Calculated properties

- baddeleyite (ZrO2), oxygen vacancy (V_O), charge -1, spin 1/2, on the O site with 4 Zr at a mean 2.21 Å, about C1 symmetry, nucleus: Zr with 6 O at 2.07 to 2.26 Å, 3.43 Å from the atom with the most spin: PBEsol on HSE06 geometries (remark: hardly checked against measurements for such a metal; the orbital term is left out, and may be large; the isotropic part lacks core polarization) ⁹¹Zr anisotropic hyperfine coupling constant b (A∥ = a + 2b) -3.45 MHz